Simulation summary

compound; system; functional; remark; O 1s binding energy shift without final-state effects, relative to the O average in the defect-free film [eV]; initial-state contribution to the O 1s binding energy shift, referenced to the same atom with no defect present [eV]
In-Ga-Zn oxide (amorphous, 1:3:2 metal atomic ratio); "O atom (bonded to 1 In, 1 Ga and 2 Zn; 2.63 Å from the defect) at interstitial H (charge -1; as H on metal; nearest metals Zn at 1.7 Å, Zn at 1.7 Å, Zn at 2.4 Å, Zn at 3.1 Å and In at 3.1 Å)"; r2SCAN; "not checked against measurements; a learned potential made the glass; usually not the lowest form at this charge; without the cell's charged background, about 0.2 eV higher per unit of positive charge; with the core hole its sign may differ"; 0.08; -0.07
In-Ga-Zn oxide (amorphous, 4:1:1 metal atomic ratio); "O atom (bonded to 3 In and 1 Zn; 3.50 Å from the defect) at an O vacancy holding one H (charge +1; as H on metal; the missing O was bonded to 4 In; nearest metals In at 2.0 Å, In at 2.1 Å, In at 2.2 Å, In at 2.8 Å and In at 3.7 Å)"; r2SCAN; "not checked against measurements; a learned potential made the glass; without the cell's charged background, about 0.2 eV higher per unit of positive charge; with the core hole its sign may differ"; -0.09; 0.19
amorphous InGaZnO4; "O atom (bonded to 2 In, 1 Ga and 1 Zn; 2.92 Å from the defect) at interstitial H (charge -1; as a hydroxyl; nearest metals Zn at 2.4 Å, Zn at 2.5 Å, In at 2.6 Å, Zn at 3.0 Å and Ga at 3.4 Å)"; r2SCAN; "not checked against measurements; a learned potential made the glass; metals trap two of the electrons, and in HSE06 such forms are almost never as stable as charge +1; without the cell's charged background, about 0.2 eV higher per unit of positive charge; with the core hole its sign may differ"; 0.24; -0.07
amorphous indium gallium oxide with an atomic In:Ga ratio of 1:1; "O atom (bonded to 2 In and 2 Ga; 3.82 Å from the defect) at an O vacancy (charge +2; the missing O was bonded to 3 In and 1 Ga; nearest metals Ga at 2.0 Å, In at 2.3 Å, In at 2.5 Å, In at 2.7 Å and In at 3.3 Å)"; r2SCAN; "not checked against measurements; a learned potential made the glass; without the cell's charged background, about 0.2 eV higher per unit of positive charge; with the core hole its sign may differ"; -0.18; -0.01
In-Ga-Zn oxide (amorphous, 2:1:1 metal atomic ratio); "O atom (bonded to 1 In and 2 Ga; 3.41 Å from the defect) at an O vacancy (charge +2; the missing O was bonded to 1 In, 1 Ga and 2 Zn; nearest metals Zn at 1.9 Å, Ga at 2.0 Å, In at 2.0 Å, Zn at 2.7 Å and Zn at 3.7 Å)"; r2SCAN; "not checked against measurements; a learned potential made the glass; includes a lasting rearrangement of the glass; without the cell's charged background, about 0.2 eV higher per unit of positive charge; with the core hole its sign may differ"; 0.54; 0.37
amorphous In-Ga oxide (In:Ga = 3:1); "O atom (bonded to 2 In and 2 Ga; to 1 In and 2 Ga without the defect; 3.51 Å from the defect) at an O vacancy holding one H (charge +1; as H on metal; the missing O was bonded to 1 In and 2 Ga; nearest metals Ga at 1.8 Å, Ga at 2.2 Å, In at 2.3 Å, In at 3.2 Å and Ga at 3.2 Å)"; r2SCAN; "not checked against measurements; a learned potential made the glass; without the cell's charged background, about 0.2 eV higher per unit of positive charge; with the core hole its sign may differ"; 0.57; 0.15
amorphous indium zinc oxide with an atomic In:Zn ratio of 1:3; "O atom (bonded to 3 In and 1 Zn; 2.65 Å from the defect) at interstitial H (charge +1; as a hydroxyl; nearest metals Zn at 2.4 Å, Zn at 2.4 Å, Zn at 2.4 Å, In at 2.5 Å and In at 2.7 Å)"; r2SCAN; "not checked against measurements; a learned potential made the glass; without the cell's charged background, about 0.2 eV higher per unit of positive charge; with the core hole its sign may differ"; 0.40; 0.10
In-Ga-Zn oxide (amorphous, 1:1:2 metal atomic ratio); "O atom (bonded to 1 In, 1 Ga and 1 Zn; 3.31 Å from the defect) at an O vacancy holding one H (charge +1; as H on metal; the missing O was bonded to 1 Ga and 2 Zn; nearest metals Zn at 1.7 Å, Zn at 1.8 Å, Ga at 2.6 Å, Zn at 3.1 Å and Ga at 3.2 Å)"; r2SCAN; "not checked against measurements; a learned potential made the glass; without the cell's charged background, about 0.2 eV higher per unit of positive charge; with the core hole its sign may differ"; 0.12; 0.17
amorphous In-Ga-Zn oxide (In:Ga:Zn = 5:1:6); "O atom (bonded to 4 In; 3.82 Å from the defect) at an O vacancy holding two H (charge 0; as two H on metals; the missing O was bonded to 1 In, 1 Ga and 1 Zn; nearest metals Zn at 1.9 Å, Ga at 1.9 Å, In at 2.3 Å, Zn at 3.4 Å and Zn at 3.5 Å)"; r2SCAN; "not checked against measurements; a learned potential made the glass; with the core hole its sign may differ"; 0.34; 0.07
amorphous indium gallium oxide with an atomic In:Ga ratio of 2:1; "O atom (bonded to 3 In and 1 Ga; 3.03 Å from the defect) at interstitial H (charge +1; as a hydroxyl; nearest metals Ga at 2.5 Å, Ga at 2.6 Å, Ga at 2.6 Å, In at 2.8 Å and In at 2.9 Å)"; r2SCAN; "not checked against measurements; a learned potential made the glass; without the cell's charged background, about 0.2 eV higher per unit of positive charge; with the core hole its sign may differ"; -0.14; 0.10
In-Ga-Zn oxide (amorphous, 3:1:2 metal atomic ratio); "O atom (bonded to 2 In, 1 Ga and 1 Zn; 2.74 Å from the defect) at an O vacancy (charge 0; the missing O was bonded to 2 In and 1 Ga; nearest metals In at 1.5 Å, In at 1.6 Å, Ga at 2.9 Å, Ga at 3.1 Å and In at 3.4 Å)"; r2SCAN; "not checked against measurements; a learned potential made the glass; it may ionize in a larger cell; includes a lasting rearrangement of the glass; with the core hole its sign may differ"; 0.09; 0.13
In-Ga-Zn oxide (amorphous, 1:3:6 metal atomic ratio); "O atom (bonded to 1 Ga and 3 Zn; 2.73 Å from the defect) at an O vacancy holding one H (charge -1; as H on metal; the missing O was bonded to 1 In, 2 Ga and 1 Zn; nearest metals Ga at 1.7 Å, Ga at 1.7 Å, Zn at 1.9 Å, In at 2.6 Å and Ga at 3.2 Å)"; r2SCAN; "not checked against measurements; a learned potential made the glass; metals trap two of the electrons, and in HSE06 such forms are almost never as stable as charge +1; without the cell's charged background, about 0.2 eV higher per unit of positive charge; with the core hole its sign may differ"; 0.52; -0.12